Task: estimate the PET-OMAD-S (machine-learned potential) result for TiWAl6 (space group P4/mmm) (-0.8% (001) biaxial strain) (remark: without LO-TO splitting).
Answer: top optical phonon 376 cm⁻¹

Q: What does SevenNet-l3i5 (machine-learned potential) give for BiAlPAs (space group Pmm2) (remark: without LO-TO splitting)?
A: The top optical phonon is 382 cm⁻¹.